First-principles data

r²SCAN gives NPS (P3₂) a heat of formation of -0.13 eV/atom.

optB88-vdW gives Mo₅W₃ (P4/mmm) (remark: doubtful) an average DOS within approximately ±0.2 eV of the Fermi level of 0.520 states/eV per atom.

HSE predicts that Ag₂BeS₄Ti (I4̄2m) (-3% uniaxial strain along [100], other dimensions held) has an average nearest-neighbor distance of 2.236 Å, a shortest Ti–X distance (X in the first shell) of 2.268 Å and a longest Ti–neighbour distance in the first coordination sphere of 2.268 Å.

rev-vdW-DF2 gives Ga₂SeTe (R3m) (remark: without LO-TO splitting) a highest optical phonon frequency at Γ of 281 1/cm.

r²SCAN gives BaPb₃S₄ (Cmmm) (-1.6% uniaxial strain along [010]) a V/N of 27.9 Å³ per atom.

r²SCAN gives In8P4As3Sb (P3m1) a heat of formation of -0.33 eV/atom.

GGA-PBEsol gives In4GaN5 (Imm2) a V/N of 14.6 Å³ per atom.

r²SCAN predicts that BaBrKSe (P4/mmm) (remark: doubtful) has a directionally averaged hole effective mass (harmonic mean) of 0.568 m_0.

r²SCAN gives As₄BeMgSi₂ (I4̄) a theoretical density of 3.817 g/cm3, an average nearest-neighbor distance of 2.356 Å, an a of 5.578 Å, a c of 10.88 Å, an avg. distance from Mg to its 4 NNs of 2.543 Å and an avg. distance from Be to its 4 NNs of 2.312 Å.

r²SCAN gives Cr3B4 (Immm) a lowest zone-center optical phonon frequency (negative if imaginary) of 181.1 1/cm.

LDA gives InGaPAs (R3m) (-4.5% biaxial strain in the (0001) plane) a V/N of 22.0 Å³ per atom.

MACE-MPA-0 (machine-learned potential) predicts that La₂MgY (P4mm) has a GH of 17.98 GPa, a polycrystalline Young's modulus (Hill) of 45.47 GPa, an elastic constant C11 of 53.82 GPa, an elastic constant C12 of 14.33 GPa, an elastic constant C13 of 28.86 GPa and an elastic constant C33 of 37.89 GPa.

GGA-PBEsol gives LaO₉Sc₅ (Cm) (-0.8% uniaxial strain along [010]) a lowest zone-center optical phonon frequency (negative if imaginary) of 96.87 1/cm, an average electronic part of the relative permittivity of 5.064 and a polarization-averaged long-wavelength refractive index of 2.250.

LDA predicts that LiO₂Ta (P6₃/mmc) has a V/N of 9.2 Å³ per atom.

HSE predicts that CGe₄Si₃ (P3m1) has a heat of formation of 0.36 eV/atom.

GGA-PBEsol gives KNa₂O₃PS (Cm) (-1.5% biaxial strain in the (001) plane, other dimensions held) a lowest zone-center optical phonon frequency (negative if imaginary) of 88.92 1/cm, an average electronic part of the relative permittivity of 2.839 and a polarization-averaged long-wavelength refractive index of 1.685.